formula & symmetry & theory & remark & bulk modulus [GPa] \\
\hline
Sc5GaN6 & P2/m & PET-OMAD-S (machine-learned potential) & - & 194 \\
ZnMgTi$_2$Sc$_4$N$_2$ & I4/mmm & PET-OMat-S (machine-learned potential) & - & 107 \\
Al$_2$CuPt$_2$Ru & P$\bar{4}$m2 & PET-MAD-S 1.6 (machine-learned potential) & - & 153 \\
Al$_4$PAs$_3$ & P$\bar{4}$m2 & DFT (r2SCAN) & - & 80 \\
Ta3TiW4 & P4/mmm & DFT-PBEsol & - & 245 \\
RuIr2Cu & P4/mmm & HSEsol & - & 318 \\
Cd$_3$ZnPt$_4$Ba$_4$ & Imm2 & PET-MAD-S 1.6 (machine-learned potential) & - & 52 \\
Mg$_4$RbSb$_3$ & P4/mmm & DFT-PBEsol & - & 23 \\
AlZn$_2$LiSe$_4$ & I$\bar{4}$2m & DFT-PBEsol & - & 52 \\
ZrCuPdAu & Pmmm & MACE-MPA-0 (machine-learned potential) & doubtful: it relaxed to a cell whose proportions differ from the given one's by over 8% & 127 \\
pyrite-type PdAs$_2$ & - & DFT-PBEsol & - & 130 \\
PbMgCs$_2$SeS$_3$ & Cm & SevenNet-l3i5 (machine-learned potential) & - & 16 \\
YCa$_2$S$_3$ & P$\bar{3}$m1 & PET-OMat-S (machine-learned potential) & - & 68 \\
CuZr$_2$B$_2$ & Cmmm & PET-OMAD-S (machine-learned potential) & - & 152 \\
ZnHg$_2$Se$_2$Te & I$\bar{4}$m2 & Stillinger-Weber (force field) & - & 51 \\
CsGaSbH & P3m1 & DFT-PBEsol & - & 28 \\